r2SCAN+U predicts that Ac1 Np2 O8 in Cm, #8 has an atomic volume of 16.0 Å^3/atom.
r²SCAN gives Ca1 F6 Ge1 in Fm-3m, #225 an atomic volume of 16.5 Å^3/atom.
r²SCAN gives Co1 Cu2 La2 in C2/m, #12 an atomic volume of 22.2 Å^3/atom.
r²SCAN predicts that Ru12 Si7 Zr2 in P-6, #174 has an atomic volume of 14.3 Å^3/atom.
r²SCAN predicts that FrRb5F6 in C2/m has an atomic volume of 23.5 Å^3/atom.
r2SCAN+rVV10 gives C34H22N6O14Zn4 in P-1 an atomic volume of 9.8 Å^3/atom.
r²SCAN predicts that Cu2 In1 Pt6 in P42/mnm, #136 has an atomic volume of 15.0 Å^3/atom.
r2SCAN+U gives Cr2 Mn1 O8 Te1 in Cmmm, #65 an atomic volume of 10.2 Å^3/atom.
r²SCAN gives Gd(BF4)3 in P63/m an atomic volume of 12.3 Å^3/atom.
r²SCAN predicts that Ag1 H1 P2 S6 in C2/c, #15 has an atomic volume of 21.1 Å^3/atom.
r²SCAN gives ScTi3Pd6 in P21/m an atomic volume of 15.6 Å^3/atom.
r²SCAN predicts that Ca2Mg2Ni15 in R-3m has an atomic volume of 12.9 Å^3/atom.
r²SCAN predicts that SrMg2Zn2Ga2 in R-3m has an atomic volume of 21.2 Å^3/atom.
r²SCAN predicts that Cs3 F9 Na1 Zn2 in P-3m1, #164 has an atomic volume of 15.9 Å^3/atom.
r²SCAN predicts that Ca1 In2 Pd4 Sr1 in P-6m2, #187 has an atomic volume of 22.1 Å^3/atom.
r²SCAN gives Ba2 Mg1 O6 Sb1 in Fm-3m, #225 an atomic volume of 13.8 Å^3/atom.